Calculations on polar orthorhombic (Pca21) HfO2 with Y on 6.25% of the cation sites and Ta on 6.25% of the cation sites ((001) film at 0% biaxial strain, one quasi-random Hf28Y2Ta2O64 cell, single domain, axis 1 the long one and 3 along the polarization as counted from fluorite) with PBEsol (remark: not checked against measurements) yield an effective thin-film piezoelectric coefficient d33,f (substrate-clamped, along the surface normal) of -3.60 pm/V.

Calculations on polar orthorhombic (Pca21) HfO2 with Y on 12.5% of the cation sites and compensating vacancies on 3.12% of the O sites ((001) film at 0% biaxial strain, one quasi-random Hf28Y4O62 cell, single domain, axis 1 the long one and 3 along the polarization as counted from fluorite) with r2SCAN (remark: not checked against measurements) yield an effective thin-film piezoelectric coefficient d33,f (substrate-clamped, along the surface normal) of -1.89 pm/V.

Calculations on wurtzite Al0.67Sc0.33N with La on 8.33% of the cation sites ((0001) film at +3% biaxial strain, one quasi-random Al28Sc16La4N48 cell, single domain) with r2SCAN (remark: the same calculation in r2SCAN+rVV10 missed its lab check) yield an effective thin-film piezoelectric coefficient d33,f (substrate-clamped, along the surface normal) of 20.19 pm/V.

With r2SCAN, we obtain for the polar Pca2₁ phase of HfO2 with 6.25 cat.% Lu and compensating vacancies on 1.56% of O sites (film orientation (001), biaxial strain 0%, alloy model: one Hf30Lu2O63 SQS, domain state: single, tensor axes: 1 = long axis, 3 = P direction from the fluorite reference) (remark: not checked against measurements) an effective thin-film piezoelectric coefficient d33,f (substrate-clamped, along the surface normal) of -2.88 pm/V.

With PBEsol, we obtain for In-doped wurtzite GaN with In on 16.7% of cation sites ((0001) film, -1% biaxial strain, one Ga40In8N48 SQS, single-domain) (remark: the same calculation in r2SCAN+rVV10 missed its lab check) an effective thin-film piezoelectric coefficient d33,f (substrate-clamped, along the surface normal) of 1.98 pm/V.

With PBEsol, we obtain for the polar Pca2₁ phase of Hf0.5Zr0.5O2 with 3.12 cat.% Sr and compensating vacancies on 1.56% of O sites (film orientation (111), biaxial strain -2%, alloy model: one Zr16Hf15SrO63 SQS, domain state: single, tensor axes: 1 = long axis, 3 = P direction from the fluorite reference) (remark: not checked against measurements) an effective thin-film piezoelectric coefficient d33,f (substrate-clamped, along the surface normal) of -4.17 pm/V.

With r²SCAN+rVV10, we obtain for the polar Pca2₁ phase of Hf0.5Zr0.5O2 with 12.5 cat.% Ce (film orientation (111), biaxial strain -2%, alloy model: one Hf14Zr14Ce4O64 SQS, domain state: single, tensor axes: 1 = long axis, 3 = P direction from the fluorite reference) (remark: not checked against measurements) an effective thin-film piezoelectric coefficient d33,f (substrate-clamped, along the surface normal) of -4.09 pm/V.

With r²SCAN+rVV10, we obtain for B-doped wurtzite GaN with B on 8.33% of cation sites ((0001) film, +2% biaxial strain, one Ga44B4N48 SQS, single-domain) (remark: this method missed its lab check) an effective thin-film piezoelectric coefficient d33,f (substrate-clamped, along the surface normal) of 2.43 pm/V.

With r2SCAN, we obtain for wurtzite Al0.75Sc0.25N:O with 6.25% anion-site substitution and 2.08% of cation sites vacant for charge compensation ((0001) film, +1% biaxial strain, one Al35Sc12N45O3 SQS, single-domain) (remark: the same calculation in r2SCAN+rVV10 missed its lab check) an effective thin-film piezoelectric coefficient d33,f (substrate-clamped, along the surface normal) of 9.68 pm/V.

Calculations on La-doped wurtzite Al0.67Sc0.33N with La on 16.7% of cation sites ((0001) film, +2% biaxial strain, one Al24Sc16La8N48 SQS, single-domain) with r2SCAN (remark: the same calculation in r2SCAN+rVV10 missed its lab check) yield an effective thin-film piezoelectric coefficient d33,f (substrate-clamped, along the surface normal) of 13.24 pm/V.

Calculations on wurtzite-structure AlN containing 16.7 at.% zinc and 16.7 at.% silicon relative to total cations ((0001) film, +3% biaxial strain, one Al32Zn8Si8N48 SQS, single-domain) with PBEsol (remark: the same calculation in r2SCAN+rVV10 missed its lab check) yield an effective thin-film piezoelectric coefficient d33,f (substrate-clamped, along the surface normal) of 6.54 pm/V.

With LDA, we obtain for wurtzite-structure AlN containing 8.33 at.% calcium and 8.33 at.% silicon relative to total cations ((0001) film, +1% biaxial strain, one Al40Ca4Si4N48 SQS, single-domain) (remark: the same calculation in r2SCAN+rVV10 missed its lab check) an effective thin-film piezoelectric coefficient d33,f (substrate-clamped, along the surface normal) of 6.33 pm/V.

With r2SCAN, we obtain for In-doped wurtzite GaN with In on 8.33% of cation sites ((0001) film, 0% biaxial strain, one Ga44In4N48 SQS, single-domain) (remark: the same calculation in r2SCAN+rVV10 missed its lab check) an effective thin-film piezoelectric coefficient d33,f (substrate-clamped, along the surface normal) of 2.06 pm/V.

With r2SCAN, we obtain for Sc-doped wurtzite AlN with Sc on 50% of cation sites ((0001) film, -2% biaxial strain, one Al24Sc24N48 SQS, single-domain) (remark: not checked against measurements) an effective thin-film piezoelectric coefficient d33,f (substrate-clamped, along the surface normal) of 14.72 pm/V.

With LDA, we obtain for Pca2₁ HfO2 (single-domain (001) epitaxial film at -1% in-plane biaxial strain, 1 ∥ long axis, 3 ∥ polarization defined relative to the fluorite phase) (remark: not checked against measurements) an effective thin-film piezoelectric coefficient d33,f (substrate-clamped, along the surface normal) of -2.84 pm/V.

Calculations on the polar Pca2₁ phase of Hf0.5Zr0.5O2 with 6.25 cat.% Ge (film orientation (001), biaxial strain +2%, alloy model: one Hf15Zr15Ge2O64 SQS, domain state: single, tensor axes: 1 = long axis, 3 = P direction from the fluorite reference) with r²SCAN+rVV10 (remark: not checked against measurements) yield an effective thin-film piezoelectric coefficient d33,f (substrate-clamped, along the surface normal) of -7.30 pm/V.